First-principles data

Q: What does r2SCAN, from the elastic constants give for AlTiTaO6 [P321]?
A: The longitudinal sound speed of a polycrystal is 7.96 km/s, the shear sound speed of a polycrystal is 4.40 km/s and the Debye temperature from the elastic constants is 675 K.

Task: estimate the r2SCAN, from the elastic constants result for orthorhombic Ba3Sr6La6Al6Re4O35 [Immm].
Answer: longitudinal sound speed of a polycrystal 6.49 km/s, shear sound speed of a polycrystal 3.67 km/s and Debye temperature from the elastic constants 520 K